Simulation summary

Within HSE06 hybrid DFT, a complex of F incorporated on the O sublattice and Nb incorporated on the Zr sublattice in monoclinic ZrO2 (P2_1/c, no. 14) (charge +1, spin 1/2, on the O site with 3 Zr at a mean 2.09 Å, about C1 symmetry, nucleus: O with 1 Nb at 1.99 Å and 2 Zr at 2.11 to 2.18 Å, 1.99 Å from the atom with the most spin) is found to have a smallest-magnitude principal value of the ¹⁷O hyperfine tensor of -1.64 MHz, a ¹⁷O principal hyperfine coupling constant (middle by magnitude) of 5.11 MHz, a largest-magnitude principal value of the ¹⁷O hyperfine tensor of 5.83 MHz and a core spin-polarisation contribution to A_iso(¹⁷O) of 0.11 MHz.